Q: What does r2SCAN+rVV10 give for 1T-TiSe2 (No. 164)?
A: The DOS within ~0.4 eV of E_F is 0.295 states/eV per atom.

Q: What does PBEsol give for the Hf_Ti defect in Ti2VMo2 (No. 166) (1 in every 14 substituted)?
A: The DOS within ~0.4 eV of E_F is 1.214 states/eV per atom.

Q: What does HSE06 give for Sc3CuZn2CdSi2 (No. 38)?
A: The DOS within ~0.4 eV of E_F is 0.231 states/eV per atom.

Task: estimate the mBEEF result for NaAg2Bi3ZrS8 (C2/m) (remark: doubtful: it includes the strain energy of another functional's geometry).
Answer: ΔE_f -0.68 eV/atom

Q: What does MACE-MPA-0 (machine-learned potential) give for the Ni6Ga8Al(10-11) surface (No. 148) (d_slab = 11.1 Å)?
A: The specific surface energy is 1.38 J/m2.

Q: What does r2SCAN+rVV10 give for CoPbO6At (P312) (remark: doubtful: it includes the strain energy of another functional's geometry)?
A: The ΔE_f is -0.87 eV/atom.

Task: estimate the PBEsol result for RuIr7 (No. 225).
Answer: DOS within ~0.4 eV of E_F 0.934 states/eV per atom

Task: estimate the PBEsol result for Cd4SiGeSe8 (No. 38).
Answer: effective mass of electrons 0.17 m0

As measured, undoped SiO2 (amorphous) has a band gap of 8.8 eV (photoconductivity threshold taken as the gap).
Task: estimate the B1WC result for Bi substituting for Si in β-cristobalite SiO2 (I-42d) (25% Bi).
Answer: calculated widest band gap in the vicinity of the Fermi level 3.960 eV, calculated E_LUMO − E_HOMO 1.810 eV, net spin magnetization integrated over the cell 1 Bohr magnetons and highest spin magnetic moment among all atomic sites 0.292 Bohr magnetons

Q: What does PBEsol give for the (100) surface of Rb2AgCl7 (C2/m) (10.0 Å film)?
A: The conduction band minimum below the vacuum level is 5.25 eV.

Q: What does mBEEF give for the Pd_Sb defect (6-fold site) in Sb4Te3 (No. 166) (1 in every 16 substituted) (remark: doubtful: it includes the strain energy of another functional's geometry)?
A: The substitutional energy is -0.25 eV.

Task: estimate the PBEsol result for the Be_In defect in rock-salt InSe (No. 225) (1 in every 16 substituted).
Answer: DOS within ~0.4 eV of E_F 0.407 states/eV per atom

Task: estimate the LAK result for the Sc_Pd^0 defect (10-fold site) in ScPd5Sb (No. 123) (28-atom cell, chemical potentials of the pure elements) (remark: doubtful: it includes the strain energy of another functional's geometry).
Answer: defect formation energy 0.83 eV

Task: estimate the r2SCAN result for the (001) surface of Ca4IrCu (C2/c) (5.3 Å film).
Answer: WF 2.54 eV

Task: estimate the vdW-DF2 result for the Sr_La defect (site 2 of 2) in La6IrCoPt2 (No. 146) (1 in every 24 substituted).
Answer: DOS within ~0.4 eV of E_F 0.801 states/eV per atom

Measurements on undoped V2O5 (Pmmn) find a band gap of 2.35 eV.
Task: estimate the GW (G0W0@r2SCAN) result for Sc substituting for V (4-fold site) in beta-V2O5 (P21/m) (1 in 8) (remark: doubtful).
Answer: calculated widest band gap in the vicinity of the Fermi level 0.761 eV